First-principles data

4H-SiC in P63mc, C on Si's site, 4H polytype, charge 0, on the Si site with 4 C at 1.88 to 1.89 Å, atom: Si with 4 C at 1.88 Å, 5.1 Å from the defect by r²SCAN → Si Bader charge q (ground state) 2.75 e, change in Si Bader charge relative to the perfect crystal 0.01 e
dried a-SiO₂ slab with a free OH coverage of 1.4 nm⁻² and strained Si exposed at the surface, surface Si atom (bonded to 3 O, and to N of the adsorbate; 1.0 Å below the adsorbate-free surface's top heavy atom) beside reacted trisilylamine (split into H6NSi2 (on Si) and SiH3 (on O)), areal coverage of 0.69 per square nanometer by r2SCAN on r2SCAN+rVV10 geometries (remark: one small patch, and a learned potential made the glass; the surface is metastable, as it has a lower form; other products may be lower) → ground-state q_Bader(Si) 3.19 e, Si Bader charge (core-hole state, incl. hole charge) 3.36 e
Si(111) slab with every first-layer Si singly terminated by H, surface Si atom (bonded to H and 3 Si; 0.9 Å below the adsorbate-free surface's top heavy atom) beside reacted NF3 (split into F2N (on Si) and F (on Si)), areal coverage of 0.87 per square nanometer by r2SCAN on r2SCAN+rVV10 geometries (remark: other products may be lower) → ground-state q_Bader(Si) 0.31 e, Si Bader charge (core-hole state, incl. hole charge) -0.87 e
β-Si₃N₄, Si-on-N antisite (Si_N), charge -1, on the N site with 3 Si at 1.73 to 1.74 Å, atom: Si with 3 Si at 2.12 to 2.17 Å, part of the defect by r²SCAN → Si Bader charge q (ground state) 0.96 e, change in Si Bader charge relative to the perfect crystal -2.12 e
bare, unpassivated NiSi(010) (space group No. 62, Pnma setting, b shortest), surface Si atom (bonded to 4 Ni and Si, and to N of the adsorbate; level with the adsorbate-free surface's top heavy atom) beside intact adsorbed Co(CO)3(NO), areal coverage of 0.89 per square nanometer by r2SCAN on r2SCAN+rVV10 geometries (remark: the thin slab distorts; the surface is metastable, as it has a lower form; partly dissociated, with a bond stretched by over 18%; a bond of the surface opens) → ground-state q_Bader(Si) 1.04 e, Si Bader charge (core-hole state, incl. hole charge) 0.28 e